DFT results

* α-cristobalite SiO2(101) with 4.9 single silanols per nm², band of the antisymmetric Si-C stretch of CH3 bonded to Si (mixed with the rock of CH3 bonded to Si; skeletal bend at Si bonded to two C, N and O; one mode per cell) at the reacting site after the step O-H* + SiMe3(NEt2) → O-SiMe2(NEt2)* + CH4, 1.6 nm² cell: PBEsol (remark: not checked against measurements; the product may have lower forms) infrared intensity I_⊥ (per cell, field perpendicular to the surface plane) 5.2 km/mol
* amorphous InGaZnO4 with 6.9 OH per nm², band of the bend of OH bonded to Ga (mixed with the bend of OH bonded to two Zn; the lower in wavenumber of 2 such; one mode per cell) at the reacting site before the step O-H* + O-AlCl2* → (O)2AlCl* + HCl (earlier: AlCl3 monomer binds at O-H and loses Cl as HCl), 1.2 nm² cell: rev-vdW-DF2 (remark: not checked against measurements; one small patch, and a learned potential made the glass; other bonds also changed, which the equation doesn't show) infrared intensity I_⊥ (per cell, field perpendicular to the surface plane) 0.2 km/mol